First-principles data

Ga2MgGeP4 (I-4) was studied in r²SCAN, where its shear modulus equals 45 GPa and its tensile modulus equals 113 GPa.

B2 RhAl (Pm-3m) was studied in r²SCAN, where its shear modulus equals 117 GPa and its tensile modulus equals 298 GPa.

Within r²SCAN, IrBaTe3 (Pnma) is found to have a shear modulus of 14 GPa and a tensile modulus of 38 GPa.

Within r²SCAN, Al2ZnBeAs2Te2 (P-421m) is found to have a shear modulus of 38 GPa and a tensile modulus of 95 GPa.